Simulation summary

The (11-20) surface of Li2TaNbO6 [R-3] (10.4 Å film) was studied in HSE06@PBE (remark: doubtful: the cells may differ in a second way, such as a distortion that only some of them made, so their differences needn't come from the stated change), where its ionization potential equals 8.0 eV. When NbC (Fm-3m) is measured, the mean surface energy is 2.35 J/m². Within PBE, the (001) face of rocksalt niobium monocarbide (slab thickness = 13.4 Å) is found to have a surface formation energy of 1.4 J/m².